Calculated properties

formula  case  theory  remark  initial-state C 1s core-level shift vs. C bonded to H and 2 O in gas-phase HCOOH [eV]
hydroxylated hexagonal La2O3(0001), with 10.0 OH per nm²  C atom (in CHO2; bonded to H and 2 O) of reacted HCOOH (split into CHO2 (on La) and H (on O)), coverage 0.83 per nm²  r2SCAN ΔSCF on r2SCAN+rVV10 geometries  not checked against measurements; one of several forms of this termination; the surface is metastable, as it has a lower form; other products may be lower  -2.00